With r2SCAN+U, we obtain for IrCrLaO6 (space group P312, no. 149) an average volume per atom of 13 Å3/atom.
With DFT-r2SCAN, we obtain for SnCa2O4 (space group Pbam, no. 55) a high-frequency dielectric constant ε_∞ (r2SCAN) of 3.66.
With DFT-PBE, we obtain for La2CrO6 (space group C2/c) a calculated density of 5.41 g/cm3, an energy above the lowest-energy combination of other phases of -59 meV/atom and a cohesive energy per atom of 6.31 eV/atom.
Calculations on Tl2TeSe4 (space group C2/m, no. 12) with r2SCAN+rVV10 yield an O2 mass uptake (step 1) of 3.8 %.
Calculations on Be5O2N2 (space group P63/mmc, no. 194) with DFT-PBE yield a theoretical E_gap of 4.8 eV.
Calculations on CuPd2La (space group Cmcm, no. 63) with DFT-PBE yield an average volume per atom of 19 Å3/atom.
With DFT-PBE, we obtain for CdF3 (space group Im-3, no. 204) a calculated density of 3.77 g/cm3, an energy above the lowest-energy combination of other phases of 116 meV/atom, a cohesive energy per atom of 2.57 eV/atom and a DOS at the Fermi level of 0.41 per eV per atom.
Calculations on TiBAsO6 (space group P1, no. 1) with DFT-HSE06 yield a net magnetization of 0.0 μ_B/atom.